Calculations on GaAlSe₃ (space group Cm) with r2SCAN+rVV10 yield a volume of 24.7 Å³ per atom. Calculations on TlBa2PbO6 (space group C2/m) with DFT-r2SCAN yield a formation energy of -1.69 eV per atom. Calculations on K₂Cu₃(SeO₃)₄ (space group P1̄) with r2SCAN+U yield a largest atomic moment of 0.73 μB, a magnetisation of 0.00 T and a lead of parallel spins over the best other order of -6 meV per magnetic atom. With Boltzmann equation in the hybrid HSE06, we obtain for Lu2MoO6 (space group P2/c) (temperature: 300) a mean lattice thermal conductivity at 300 K by the Boltzmann equation in HSE06 of 3.72 W/(m K), a lattice thermal conductivity in its worst direction at 300 K by the Boltzmann equation in HSE06 of 3.22 W/(m K), a ratio of the best direction's lattice thermal conductivity to the worst's at 300 K by the Boltzmann equation in HSE06 of 1.37, a mean width of the phonons, as a share of their frequency, at 300 K by the Boltzmann equation in HSE06 of 2.48 % and a share of the lattice thermal conductivity that is tunnelling between modes at 300 K by the Boltzmann equation in HSE06 of 14.42 %. With optB86b-vdW, we obtain for BiInS₂ (space group R3̄m) a magnetic moment of 0.00 μB per atom. Calculations on Cs₂K₄Pd₃C₆ (space group C2/m) with DFT-r2SCAN yield a bulk modulus of 35 GPa. Calculations on La₈Ti₂Nb₂W₁₂O₅₁ (space group P3̄) with DFT-r2SCAN yield a formation energy of -2.84 eV per atom. Calculations on cadmium diarsenide (space group I4₁22) with DFT-r2SCAN yield a volume of 25.4 Å³ per atom. Calculations on MgMnO3 (space group R-3) with r2SCAN+U yield a magnetic moment of 0.60 μB per atom. Calculations on Zn₃Ge₂ (space group R3̄c) with DFT-r2SCAN yield a volume of 17.6 Å³ per atom. With DFT-HSE06, we obtain for Tm(OH)₂Cl (space group Pnma) (remark: 4f levels left out) a calculated least direct gap of 6.31 eV. With DFT-HSE06, we obtain for ordered InSb₀.₅P₀.₅ (space group I4̄2d) a magnetic moment of 0.00 μB per atom.